Computed values

We ran transition-state theory on optB88-vdW//r²SCAN+rVV10 (no better than guessing on published processes) on the initial uptake of bis(ethylcyclopentadienyl)ruthenium after the inhibitor (dimethylamino)trimethylsilane (100 Pa; a layer with a one-molecule gap in each cell wherever it stays, which leaves SiOCH with none) on TiN(111), with a full layer of O in the places of the next N, and H on one O in three versus methylated amorphous SiO2 (a model of SiOCH), with 2.8 Si-CH3 and 1.4 OH per nm² (precursor at 10 Pa) (remark: r2SCAN+rVV10 missed its lab check on sticking probabilities; first steps on ideal surfaces, not a film's selectivity; one patch of a glass that a learned potential made; the slab may have a lower form; this approach missed its lab check on selectivity; uptake on SiOCH may be too high; uptake on oxidised TiN is rough) and found that its decimal log of the ratio of uptake rates on oxidized TiN and on SiOCH at 250 °C is 3.9 and its decimal log of the ratio of uptake rates on oxidized TiN and on SiOCH at 350 °C is 2.5.